DFT results

barium silicide (Ba₃Si) (P6₃/mcm) by PBE+D3(BJ) (remark: without LO-TO splitting) -> maximum zone-center phonon frequency (no LO-TO splitting) 194 cm^-1
sodium mercury chloride (Na₂HgCl₃) (P3̄m1) by PET-OMAD-S (machine-learned potential) (remark: without LO-TO splitting) -> maximum zone-center phonon frequency (no LO-TO splitting) 210 cm^-1
magnesium tin zinc oxide (Mg₃SnZn₂O₆) (Cm) by MACE-MPA-0 (machine-learned potential) (remark: without LO-TO splitting) -> maximum zone-center phonon frequency (no LO-TO splitting) 545 cm^-1
ordered In₀.₅Ga₀.₅N (P3m1) by GFN1-xTB (tight binding) (remark: without LO-TO splitting) -> maximum zone-center phonon frequency (no LO-TO splitting) 466 cm^-1
Ag-Cu-Al compound AgCu₂Al (F4̄3m) by PBEsol (remark: without LO-TO splitting) -> maximum zone-center phonon frequency (no LO-TO splitting) 263 cm^-1
C1 P4 Zr4 (I4/mmm), +1.5% biaxial strain in the (001) plane by PBEsol (remark: without LO-TO splitting) -> maximum zone-center phonon frequency (no LO-TO splitting) 402 cm^-1
Li-Ag-Al compound Li₂AgAl (Fm3̄m) by PET-MAD-S 1.6 (machine-learned potential) (remark: without LO-TO splitting) -> maximum zone-center phonon frequency (no LO-TO splitting) 403 cm^-1
Au5Ag6Sb3 (P3m1) by SevenNet-0 (machine-learned potential) (remark: without LO-TO splitting) -> maximum zone-center phonon frequency (no LO-TO splitting) 150 cm^-1
B1 In3 N4 (P3m1) by SevenNet-0 (machine-learned potential) (remark: without LO-TO splitting) -> maximum zone-center phonon frequency (no LO-TO splitting) 1126 cm^-1
rhombohedral Ba₂BiSbO₆, -1.6% biaxial strain in the (10-10) plane by PBEsol (remark: without LO-TO splitting) -> maximum zone-center phonon frequency (no LO-TO splitting) 667 cm^-1
PbSnPAs (R3m) by PET-MAD-S 1.6+D3(BJ) (machine-learned potential) (remark: without LO-TO splitting) -> maximum zone-center phonon frequency (no LO-TO splitting) 370 cm^-1
TiHf2NbO8 (Pmmm) by SevenNet-0 (machine-learned potential) (remark: without LO-TO splitting) -> maximum zone-center phonon frequency (no LO-TO splitting) 720 cm^-1
cubic perovskite PbSnO3 (Pm-3m), at 3 GPa by PBEsol (remark: without LO-TO splitting) -> maximum zone-center phonon frequency (no LO-TO splitting) 704 cm^-1
AgBiS2 (R-3m), +1.2% uniaxial strain along [11-20] by CHGNet 0.3.0+D3(BJ) (machine-learned potential) (remark: without LO-TO splitting) -> maximum zone-center phonon frequency (no LO-TO splitting) 197 cm^-1
As1 Ga2 In1 Sb2 (Cm) by MACE-MPA-0+D3(BJ) (machine-learned potential) (remark: without LO-TO splitting) -> maximum zone-center phonon frequency (no LO-TO splitting) 234 cm^-1
Ge3Si (R3m), -1.2% biaxial strain in the (11-20) plane by PBE (remark: without LO-TO splitting) -> maximum zone-center phonon frequency (no LO-TO splitting) 393 cm^-1